trigonal In3Ag7 (P3m1) (uniaxial strain ε = -1.6% along [0001]) was studied in PBE (remark: doubtful: the k-mesh, or the interpolation on it, may be too coarse), where its energy relative to the unstrained cell equals 1.414 meV/atom and its uniaxial stress, positive in tension equals -0.952 GPa.

Within PBEsol, GaAl2Sb3 (P3m1) (+1.6% biaxial strain in the (10-10) plane) is found to have an energy relative to the unstrained cell of 4.725 meV/atom and a mean in-plane stress, positive in tension of 1.629 GPa.

Within PBEsol, cubic Bi3Ba4 (I-43d) (under biaxial strain of +1.5% in the (111) plane) is found to have an energy relative to the unstrained cell of 2.217 meV/atom and a mean in-plane stress, positive in tension of 0.588 GPa.

Within MACE-MPA-0 (machine-learned potential), orthorhombic Al2In4N3As3 (Pmm2) (under biaxial strain of -3% in the (001) plane) (remark: doubtful: it relaxed to a cell whose proportions differ from the given one's by over 8%) is found to have an energy relative to the unstrained cell of 6.227 meV/atom and a mean in-plane stress, positive in tension of -1.819 GPa.

Within rigid-ion Morse (force field), tetragonal Ti2CaBaO6 (P4/mmm) (uniaxial strain ∥ [110]: +1%, transverse dimensions constant) is found to have an energy relative to the unstrained cell of 1.187 meV/atom and a uniaxial stress, positive in tension of 3.106 GPa.

Within PBEsol, tetragonal SnHf2SiO8 (I-4m2) (under biaxial strain of +4.5% in the (100) plane) is found to have an energy relative to the unstrained cell of 49.09 meV/atom and a mean in-plane stress, positive in tension of 13.75 GPa.

Within PBE, tetragonal Cu2Mg (I4/mmm) (uniaxial strain ∥ [100]: +3%, transverse dimensions constant) (remark: doubtful) is found to have an energy relative to the unstrained cell of 2.600 meV/atom.

Within PET-OMAD-S+D3(BJ) (machine-learned potential), hexagonal GaTlSSe (P-6m2) (uniaxial strain ε = +2% along [1-100]) is found to have an energy relative to the unstrained cell of 2.085 meV/atom and a uniaxial stress, positive in tension of 1.334 GPa.

Within MACE-MPA-0 (machine-learned potential), HfTiN2O (Cm) (+1.12% shear strain between [100] and [010]) is found to have an energy relative to the unstrained cell of 0.527 meV/atom and a shear stress of 1.360 GPa.

Within RPBE, beta-tridymite silicon dioxide (uniaxial strain ∥ [0001]: +1.6%, transverse dimensions constant) is found to have an energy relative to the unstrained cell of 3.298 meV/atom and a uniaxial stress, positive in tension of 3.668 GPa.

Within MACE-MPA-0 (machine-learned potential), a 2D form of SnTiS4 (under an in-plane biaxial strain of -1.5%) is found to have an energy relative to the unstrained cell of 4.375 meV/atom and a mean in-plane stress, positive in tension of -1.294 N/m.

orthorhombic Al4NiPt2Co (Amm2) (under biaxial strain of +4.5% in the (001) plane) was studied in PET-OMat-S (machine-learned potential), where its energy relative to the unstrained cell equals 37.78 meV/atom and its mean in-plane stress, positive in tension equals 9.696 GPa.

Within MACE-MPA-0 (machine-learned potential), monoclinic Ti3ZrN4 (C2/m) (under biaxial strain of +1% in the (010) plane) is found to have an energy relative to the unstrained cell of 2.739 meV/atom and a mean in-plane stress, positive in tension of 4.198 GPa.

Within CHGNet 0.3.0 (machine-learned potential), hcp palladium (P6_3/mmc) ([1-100]–[0001] shear strain: +6.75%) is found to have an energy relative to the unstrained cell of 4.840 meV/atom and a shear stress of 1.404 GPa.

Within PET-MAD-S 1.6 (machine-learned potential), hexagonal strontium digallide (P6/mmm) (uniaxial strain ε = -1.5% along [1-100]) is found to have an energy relative to the unstrained cell of 1.817 meV/atom and a uniaxial stress, positive in tension of -1.568 GPa.

hexagonal NiCoMo2P2 (P-62m) (under biaxial strain of +1% in the (0001) plane) was studied in MACE-MPA-0 (machine-learned potential), where its energy relative to the unstrained cell equals 2.417 meV/atom and its mean in-plane stress, positive in tension equals 3.224 GPa.

tetragonal TaFeSr2O6 (P4/mmm) ([100]–[001] shear strain: +4.5%) was studied in MACE-MPA-0 (machine-learned potential), where its energy relative to the unstrained cell equals 6.014 meV/atom and its shear stress equals 3.302 GPa.

Within PBE, trigonal GaInN2 (P3m1) (under biaxial strain of +1% in the (10-10) plane) is found to have an energy relative to the unstrained cell of 2.212 meV/atom and a mean in-plane stress, positive in tension of 2.668 GPa.

monoclinic AlIn2Sc2N5 (C2/m) (uniaxial strain ε = +1.5% along [010]) was studied in CHGNet 0.3.0 (machine-learned potential), where its energy relative to the unstrained cell equals 1.339 meV/atom and its uniaxial stress, positive in tension equals 2.214 GPa.

orthorhombic TiWO4 (Cmmm) (uniaxial strain ε = +3% along [001]) was studied in PET-MAD-S 1.6 (machine-learned potential), where its energy relative to the unstrained cell equals 7.715 meV/atom and its uniaxial stress, positive in tension equals 7.115 GPa.

Y3TiO6 (P-62m) (+0.75% biaxial strain in the (0001) plane) was studied in MACE-MPA-0 (machine-learned potential), where its energy relative to the unstrained cell equals 0.747 meV/atom and its mean in-plane stress, positive in tension equals 0.906 GPa.

Within MACE-MPA-0 (machine-learned potential), trigonal SnSi7C8 (P3m1) ([11-20]–[0001] shear strain: +4.5%) is found to have an energy relative to the unstrained cell of 8.067 meV/atom and a shear stress of 5.094 GPa.

trigonal AlScYN3 (P3m1) (under biaxial strain of +1% in the (0001) plane) was studied in PBE, where its energy relative to the unstrained cell equals 3.037 meV/atom and its mean in-plane stress, positive in tension equals 4.221 GPa.

AuCuSn2 (P-6m2) (-3% uniaxial strain along [1-100], other dimensions held) was studied in PET-OMat-S (machine-learned potential), where its energy relative to the unstrained cell equals 5.720 meV/atom and its uniaxial stress, positive in tension equals -3.036 GPa.